FeS5U2 (C2/c), T = 600 K
functional: r2SCAN
median free path (heat carriers): 18 nm
median speed (heat carriers): 2.2 km/s
median lifetime (heat carriers): 6.3 ps

La4FeOS6 (Cm), at 300 K
functional: r2SCAN
median free path (heat carriers): 16 nm
median speed (heat carriers): 1.9 km/s
median lifetime (heat carriers): 8.5 ps

chalcopyrite As2SnZn, T = 300 K
functional: r2SCAN+rVV10
median free path (heat carriers): 240 nm
median speed (heat carriers): 2.3 km/s
median lifetime (heat carriers): 99 ps

AsLaSrTe (R3m), T = 600 K
functional: r2SCAN+rVV10
median free path (heat carriers): 16 nm
median speed (heat carriers): 1.8 km/s
median lifetime (heat carriers): 8.0 ps

SnMoO4 (I41md), at 300 K
functional: r2SCAN
median free path (heat carriers): 84 nm
median speed (heat carriers): 3.8 km/s
median lifetime (heat carriers): 21 ps

CaMgTe2 (R-3m), T = 300 K
functional: r2SCAN+rVV10
median free path (heat carriers): 24 nm
median speed (heat carriers): 2.0 km/s
median lifetime (heat carriers): 12 ps

Lu6O12Ru (R-3), T = 300 K
functional: r2SCAN
median free path (heat carriers): 41 nm
median speed (heat carriers): 2.6 km/s
median lifetime (heat carriers): 12 ps

AuBr4Rb (P21/c), T = 300 K
functional: r2SCAN+rVV10
median free path (heat carriers): 5.2 nm
median speed (heat carriers): 1.0 km/s
median lifetime (heat carriers): 4.4 ps